At the r²SCAN level, Ti₃RhGe₂ (space group Immm) shows a 450 nm reflectance of 48 %, a 550 nm reflectance of 50 %, a 633 nm reflectance of 56 % and a 650 nm reflectance of 56 %.

At the r2SCAN+rVV10 level, Sr₂Pd₃BiSb₄ (space group P4̄m2) shows a 450 nm reflectance of 46 %, a 550 nm reflectance of 46 %, a 633 nm reflectance of 47 % and a 650 nm reflectance of 46 %.

At the r²SCAN level, CaCoGe₂ (space group Cmcm) shows a 450 nm reflectance of 36 %, a 550 nm reflectance of 38 %, a 633 nm reflectance of 48 % and a 650 nm reflectance of 49 %.

At the r²SCAN level, Mg₅Cu (space group C2/m) shows a 450 nm reflectance of 88 %, a 550 nm reflectance of 88 %, a 633 nm reflectance of 87 % and a 650 nm reflectance of 87 %.

At the r²SCAN level, YPdSi (space group Pmmn) shows a 450 nm reflectance of 48 %, a 550 nm reflectance of 47 %, a 633 nm reflectance of 44 % and a 650 nm reflectance of 45 %.

At the r²SCAN level, La₃Sn₇ (space group Cmmm) shows a 450 nm reflectance of 59 %, a 550 nm reflectance of 57 %, a 633 nm reflectance of 62 % and a 650 nm reflectance of 62 %.

At the r²SCAN level, HfAuZn (space group P6₃/mmc) shows a 450 nm reflectance of 49 %, a 550 nm reflectance of 58 %, a 633 nm reflectance of 60 % and a 650 nm reflectance of 61 %.

At the r²SCAN level, G-phase Hf₆Ni₁₆Ge₇ shows a 450 nm reflectance of 48 %, a 550 nm reflectance of 54 %, a 633 nm reflectance of 58 % and a 650 nm reflectance of 58 %.

According to r²SCAN, Mg₃Zr₁₂Ti (space group P4/mmm) has a 450 nm reflectance of 54 %, a 550 nm reflectance of 56 %, a 633 nm reflectance of 60 % and a 650 nm reflectance of 61 %.

At the r²SCAN level, ScZn₄Ga (space group P6/mmm) shows a 450 nm reflectance of 61 %, a 550 nm reflectance of 61 %, a 633 nm reflectance of 65 % and a 650 nm reflectance of 66 %.

At the r²SCAN level, Nb₃Rh₃Pd₂ (space group Immm) shows a 450 nm reflectance of 62 %, a 550 nm reflectance of 62 %, a 633 nm reflectance of 64 % and a 650 nm reflectance of 64 %.

According to r²SCAN, Y₂NiRu₃ (space group R3̄m) has a 450 nm reflectance of 60 %, a 550 nm reflectance of 68 %, a 633 nm reflectance of 69 % and a 650 nm reflectance of 69 %.

At the r²SCAN level, Zr₅Rh₂Al₄ (space group Pbam) shows a 450 nm reflectance of 55 %, a 550 nm reflectance of 56 %, a 633 nm reflectance of 57 % and a 650 nm reflectance of 58 %.

According to r²SCAN, SrScPd₂Al (space group I4̄m2) has a 450 nm reflectance of 43 %, a 550 nm reflectance of 50 %, a 633 nm reflectance of 55 % and a 650 nm reflectance of 55 %.

According to r²SCAN, NiPt₂Zn (space group Cmmm) has a 450 nm reflectance of 60 %, a 550 nm reflectance of 60 %, a 633 nm reflectance of 61 % and a 650 nm reflectance of 62 %.

At the r²SCAN level, Ru₃Rh (space group Pmmn) shows a 450 nm reflectance of 73 %, a 550 nm reflectance of 73 %, a 633 nm reflectance of 70 % and a 650 nm reflectance of 70 %.

At the r2SCAN+U level, Ba₂FeSnO₆ (space group Fm3̄m) shows a 450 nm reflectance of 18 %, a 550 nm reflectance of 6 %, a 633 nm reflectance of 12 % and a 650 nm reflectance of 19 %.

At the r²SCAN level, Sc2CSb (space group P63/mmc) shows a 450 nm reflectance of 48 %, a 550 nm reflectance of 51 %, a 633 nm reflectance of 52 % and a 650 nm reflectance of 53 %.

According to r²SCAN, Ba2Rh5Sn4 (space group Fmmm) has a 450 nm reflectance of 42 %, a 550 nm reflectance of 48 %, a 633 nm reflectance of 51 % and a 650 nm reflectance of 52 %.

According to r²SCAN, Mg₈NiIr₂ (space group C2/m) has a 450 nm reflectance of 54 %, a 550 nm reflectance of 59 %, a 633 nm reflectance of 64 % and a 650 nm reflectance of 64 %.

At the r²SCAN level, Ca₄Rh₂Zn₃ (space group C2/m) shows a 450 nm reflectance of 45 %, a 550 nm reflectance of 49 %, a 633 nm reflectance of 55 % and a 650 nm reflectance of 56 %.

According to r²SCAN, LaPt₂GaGe (space group P4/nmm) has a 450 nm reflectance of 43 %, a 550 nm reflectance of 44 %, a 633 nm reflectance of 51 % and a 650 nm reflectance of 51 %.

At the r2SCAN+rVV10 level, La₂NiP (space group Cmcm) shows a 450 nm reflectance of 38 %, a 550 nm reflectance of 42 %, a 633 nm reflectance of 41 % and a 650 nm reflectance of 41 %.

At the r²SCAN level, Sc₈Au₂C₃N₃ (space group P3̄m1) shows a 450 nm reflectance of 35 %, a 550 nm reflectance of 47 %, a 633 nm reflectance of 52 % and a 650 nm reflectance of 51 %.

According to r²SCAN, Ca₂Au₁₅In₂ (space group R3̄m) has a 450 nm reflectance of 53 %, a 550 nm reflectance of 61 %, a 633 nm reflectance of 69 % and a 650 nm reflectance of 70 %.

At the r²SCAN level, BaGa₄Al₃ (space group P4/mmm) shows a 450 nm reflectance of 66 %, a 550 nm reflectance of 66 %, a 633 nm reflectance of 65 % and a 650 nm reflectance of 64 %.

According to r²SCAN, Ba₂AuZn (space group P4/mmm) has a 450 nm reflectance of 48 %, a 550 nm reflectance of 45 %, a 633 nm reflectance of 46 % and a 650 nm reflectance of 51 %.

According to r²SCAN, Ca5Mg2Ga (space group Pbam) has a 450 nm reflectance of 60 %, a 550 nm reflectance of 70 %, a 633 nm reflectance of 69 % and a 650 nm reflectance of 70 %.

According to r²SCAN, YAuZnGa₂ (space group I4̄m2) has a 450 nm reflectance of 47 %, a 550 nm reflectance of 46 %, a 633 nm reflectance of 50 % and a 650 nm reflectance of 50 %.

According to r²SCAN, La₃Mg₂Ge₄ (space group C2/m) has a 450 nm reflectance of 52 %, a 550 nm reflectance of 49 %, a 633 nm reflectance of 49 % and a 650 nm reflectance of 48 %.

According to r²SCAN, La2Rh4Sb3 (space group Cmce) has a 450 nm reflectance of 44 %, a 550 nm reflectance of 47 %, a 633 nm reflectance of 50 % and a 650 nm reflectance of 50 %.

According to r²SCAN, Mg₃Pd₂PtIn₃ (space group P6̄2m) has a 450 nm reflectance of 58 %, a 550 nm reflectance of 63 %, a 633 nm reflectance of 71 % and a 650 nm reflectance of 71 %.